DFT results

tetragonal GeSi7C8 [P-4m2] / r²SCAN / atomic volume 10.5 Å3/atom
trigonal CsRbSeF6 [P3m1] / PET-MAD-S 1.6 (machine-learned potential) / Hill-averaged shear modulus GH 11.04 GPa / VRH-averaged elastic modulus E 29.10 GPa / ν (Hill average) 0.318 / longitudinal sound velocity vl (polycrystalline) 3.097 km s⁻¹ / transverse acoustic velocity vT in polycrystalline form 1.599 km s⁻¹ / Debye characteristic temperature from elastic data 205.0 K
cubic Ba2HfPdO6 [Fm-3m] / r²SCAN / computed minimum direct band gap 1.456 eV
tetragonal Al3BN2P2 [P-4m2], +2.4% isotropic strain within the (001) plane / GGA-PBEsol (remark: without LO-TO splitting) / ω_max(Γ) 692 cm⁻¹
rhombohedral C5Ge3Si2 [R3m] / HSE / atomic volume 11.3 Å3/atom
orthorhombic GaAl2P3 [Imm2], at 2 GPa / HSE / computed minimum direct band gap 2.599 eV
2H-stannic sulfide, (0001) in-plane biaxial strain of -4.5%, no out-of-plane cell relaxation / LDA / computed band gap Eg 1.03 eV [experiment: SnS2 (P-3m1): band gap = 2.1 eV (n-type)]
rhombohedral Pb4SnS4Se [R-3m], -1% isotropic strain within the (0001) plane / r²SCAN / unit cell dimension a 4.188 angstrom / c 52.35 angstrom / D_calc 7.233 g/cm³ / mean nearest-neighbor separation 2.968 angstrom / shortest Se nearest-neighbour distance 3.054 angstrom / maximum first-shell Se–neighbour separation r_max 3.054 angstrom
chalcostibite CuSbS2 [Pnma] / r²SCAN / lowest zone-centre optic mode frequency (negative when imaginary) 35.16 cm⁻¹
orthorhombic HgF2 (mercury difluoride) [Pnma], under uniaxial strain of +2% in the [100] direction / GGA-PBEsol / energy difference ΔE with respect to the unstrained lattice 0.873 meV per atom / uniaxial normal stress (compression negative) 1.044 GPa
hexagonal In2O3 (diindium trioxide) [P6_3/mmc] / r2SCAN0 / computed minimum direct band gap 3.690 eV [experiment: In2O3 (cubic, Ia-3): band gap = 2.8 eV]
orthorhombic SnSiGe2 [Fmm2], +1.5% isotropic strain within the (010) plane / GGA-PBEsol / atomic volume 26.6 Å3/atom
cubic MgSe (magnesium selenide) [F-43m], with the lattice vectors of MgPo / HSE (remark: without LO-TO splitting) / ω_max(Γ) 143 cm⁻¹
trigonal Hf2PtS4Se2 [P3m1] / HSE06+D3(BJ) / computed minimum direct band gap 1.982 eV
YMn2Hg [R3m] / AM05 (remark: doubtful: a missing or small moment may come from starting with too little spin, or none) / net magnetization 0.00 μB/atom
orthorhombic Li5AgCu4 [Cmmm] / r²SCAN / unit cell dimension a 3.738 angstrom / unit-cell edge length b 19.65 angstrom / c 3.737 angstrom / D_calc 4.799 g/cm³ / mean nearest-neighbor separation 2.577 angstrom / shortest Cu nearest-neighbour distance 2.481 angstrom
trigonal SrV2PdO8 [P-3] / LDA+U / computed band gap Eg 2.00 eV
rhombohedral SnGe2Pb5 [R3m] / SCAN+rVV10 (remark: doubtful: it includes the strain energy of another functional's geometry) / enthalpy of formation 0.15 eV/atom
orthorhombic In2Al2PSb3 [Pmm2] / PET-OMat-S (machine-learned potential) / Debye characteristic temperature from elastic data 245.7 K
triclinic WAl [P-1] / GGA-PBEsol (remark: doubtful: it relaxed to a cell whose proportions differ from the given one's by over 8%) / atomic volume 15.1 Å3/atom
triclinic Na2InYIBr5 [P1] / PET-MAD-S 1.6 (machine-learned potential) / lowest zone-centre optic mode frequency (negative when imaginary) 34.99 cm⁻¹
ZrMn2O6 [P-31m] / GGA-PBEsol (remark: not the ground state) / enthalpy of formation -2.32 eV/atom
rhombohedral Zr2Si3C4Ge [R3m], at 6 GPa / GGA-PBEsol / lowest zone-centre optic mode frequency (negative when imaginary) 21.67 cm⁻¹
orthorhombic ScWO4 [Cmmm] / LDA (remark: doubtful: it includes the strain energy of another functional's geometry) / enthalpy of formation -3.08 eV/atom
tetragonal Hg5S4Se [I4/mmm] / AM05 / atomic volume 21.0 Å3/atom
InB3N4 [P-4m2] / GGA-PBEsol / stiffness matrix element C33 595.8 GPa / stiffness matrix element C44 166.1 GPa / ν (Hill average) 0.233 / longitudinal sound velocity vl (polycrystalline) 9.979 km s⁻¹ / transverse acoustic velocity vT in polycrystalline form 5.885 km s⁻¹ / Debye characteristic temperature from elastic data 982.3 K
TaCu3 [Pm-3m] / HSE / atomic volume 13.8 Å3/atom
cubic Sc4As3Se [Pm-3m] / SCAN+rVV10 / computed band gap Eg 0.00 eV
orthorhombic Ir2PtZn4 [Cmmm] / r²SCAN / electron-phonon resistivity at 300 K 12.7 μΩ cm
orthorhombic CsCuCdSe2 [Cmme] / HSE / computed minimum direct band gap 3.134 eV
In4HgSeTe2 [P2/m] / LDA / electronic density of states near the Fermi level (within about 0.2 eV) 0.417 states/eV per atom
hexagonal Cr3N [P6_322], (0001) in-plane biaxial strain of -4.5%, no out-of-plane cell relaxation / r²SCAN / mean nearest-neighbor separation 1.854 angstrom / shortest Cr nearest-neighbour distance 1.854 angstrom / maximum first-shell Cr–neighbour separation r_max 1.854 angstrom